| Compound | Space group | System | Theory | Remark | Result |
|---|---|---|---|---|---|
| Ge dangling bond back-bonded to three Si atoms near the SiO₂/relaxed Si₀.₇₅Ge₀.₂₅(001) interface | - | 0.5 Å into the Si0.75Ge0.25 from interface 2, total charge 0, reaction: Ge• + HCl → Ge-Cl + H | HISS | one path at one site in one model; the released atom ends up bonded, not free; not checked against measurements | forward reaction barrier 1.03 eV; activation energy of the reverse reaction 0.91 eV; reaction energy 0.12 eV |
| β-Ga2O3 | C2/m | Li on Ga's site next to N on O's site, charge +1, spin 1, on the Ga site with 4 O at a mean 1.84 Å and the O site with 3 Ga at a mean 1.91 Å, about C1 symmetry, nucleus: Ga with 5 O at 1.92 to 2.04 Å and 1 N at 2.20 Å, 2.2 Å from the atom with the most spin | PBEsol on HSE06 geometries | - | Voronoi atomic spin population ρ 0.041 electrons |
| perovskite BaTiO₃ with K substituting for 2 Ba and 1 missing O per 8 formula units | - | lowest-energy configuration found, zero stress, space group Cm, pseudocubic axes with a ≤ b ≤ c | r2SCAN+rVV10 | not checked against measurements; includes local shifts around the defects | avg. Ti polar shift ∥ a 0.096 Å; average b-axis polar displacement of titanium atoms 0.096 Å; average c-axis polar displacement of titanium atoms 0.114 Å |
| pristine Al(111) | - | band of the rock of CH3 bonded to N (the 2nd highest in wavenumber of 3 such; one mode per cell) at the reacting site before the step SiMe3* → SiMe2* + Me* (earlier: SiMe3(NMe2) dissociates at its bond to NMe2), cell covering 1.1 square nanometres | r2SCAN+rVV10 | such values missed their lab check in r2SCAN+rVV10 | harmonic vibrational frequency 1155 1/cm; vibrational wavenumber in the harmonic approximation with hydrogen exchanged for deuterium 938 1/cm |
| bare monoclinic HfO2(-111) | - | one impact of a neutral 25 eV He atom, incident along the normal, on a line that passes 0.80 Å from O 1.2 Å below the top and 1.59 Å from Hf 1.2 Å below the top, slab at 0 K | RPBE on r2SCAN geometries | not checked against measurements; one trajectory, not a mean | lasting energy change of the relaxed slab holding the He and whatever left it, at rest, relative to the untouched slab and the free projectile 1.31 eV |
| aqueous H⁺ dissociation ([Ce(C₂H₅O₇P₂)(H₂O)₆] = [Ce(C₂H₄O₇P₂)(H₂O)₄]⁻ + 2 H₂O + H⁺) | - | ligand, in any protonation state: 1-hydroxyethane-1,1-diphosphonate | r2SCAN-D4/SMD//B3LYP-D4 with no outer waters and a literature proton hydration energy | the same calculation in ωB97M-V/SMD missed its lab check; the method's mean absolute error on like measurements is 4.0 log units; Ce's f orbital was held fixed, which can move it by several kJ/mol | −log₁₀ Ka (T = 25 °C) 10.7 |
| HfO₂ in the antipolar Pbca structure, dual-substituted on the cation sublattice with 6.25% Si and 6.25% Ti | - | relaxed lattice parameters and positions (zero stress), one Hf₂₈Si₂Ti₂O₆₄ SQS, no configurational averaging | r2SCAN+rVV10 | - | cell volume per cation 32.19 Å^3 |
| Ga on Si's site near the interface of SiO2 on the polar faces of Al0.25Ga0.75N | - | 2.0 Å into the amorphous SiO2 from interface 2, the N face, (000-1), of Al0.25Ga0.75N against SiO2, at a site bonded to 1 N + 3 O | HISS | one site in one model; shallow levels aren't counted; a broken-symmetry spin state | lowest-energy charge state with the Fermi level at the Al₀.₂₅Ga₀.₇₅N valence band edge 1 e; lowest-energy charge state with the Fermi level at the Al₀.₂₅Ga₀.₇₅N CBM -1 e |